Task: estimate the optPBE-vdW result for Ti$_{4}$C$_{3}$O (#65).
Answer: calculated band-gap energy 0.00 eV